rutile TiO2 (space group P42/mnm), (100) surface, 6.9 Å film by DFT (PBEsol) → surface energy 0.92 J m⁻²; vs observed: TiO2 (rutile, P42/mnm): mean surface energy 2.2 J/m² (surface enthalpy)
hexagonal GaN, (10-10) surface, 11.0 Å thick by PET-OMAD-S+D3(BJ) (machine-learned potential) → surface energy 2.15 J m⁻²
trigonal ordered Ga0.5Al0.5N (space group P3m1, No. 156), (11-20) surface, 9.5 Å thick by MACE-MPA-0+D3(BJ) (machine-learned potential) → surface energy 2.22 J m⁻²
hexagonal SnMn3 (space group P6_3/mmc, No. 194), (0001) surface, 8.5 Å thick by DFT (PBE) (remark: doubtful: it includes the strain energy of another functional's geometry) → surface energy 1.52 J m⁻²
Ni (space group Fm-3m), (001) surface, 8.8 Å film by vdW-DF-cx (remark: doubtful: it includes the strain energy of another functional's geometry) → surface energy 2.73 J m⁻²; vs observed: Ni (Fm-3m): mean surface energy 2.28 J/m²
trigonal AlTi3N4 (space group P3m1, No. 156), (11-20) surface, 8.0 Å thick by rev-vdW-DF2 (remark: doubtful: it includes the strain energy of another functional's geometry) → surface energy 1.80 J m⁻²
tetragonal Na2BrF (space group P4/mmm, No. 123), (110) surface, 5.6 Å thick by rSCAN (remark: doubtful: it includes the strain energy of another functional's geometry) → surface energy 0.05 J m⁻²
breithauptite (NiSb) (space group P6_3/mmc, No. 194), (10-10) surface, 13.6 Å thick by PET-MAD-S 1.6 (machine-learned potential) → surface energy 0.94 J m⁻²
tetragonal Hf3Si2 (space group P4/mbm, No. 127), (100) surface, 7.0 Å thick by r2SCAN meta-GGA → surface energy 2.52 J m⁻²
orthorhombic ordered Ga0.8Al0.2P (space group Imm2, No. 44), (100) surface, 7.8 Å thick by PBE+D4 (remark: doubtful: it includes the strain energy of another functional's geometry) → surface energy 1.11 J m⁻²
rutile VO2, (001) surface, 4.2 Å thick by DFT (PBE) (remark: doubtful: it includes the strain energy of another functional's geometry) → surface energy 1.44 J m⁻²
RuNiGe2 (space group Pmc21), (010) surface, 6.2 Å film by r2SCAN meta-GGA (remark: doubtful: it includes the strain energy of another functional's geometry) → surface energy 2.60 J m⁻²